Calculated properties

Compound	Space group	Functional	Maximum long-time d-shell magnetic moment in the paramagnetic phase [μ_B]	Largest unscreened (instantaneous) d-shell local moment [μ_B]
Pt$_{2}$Fe	I4/mmm, no. 139	PBEsol+DMFT	2.596	2.825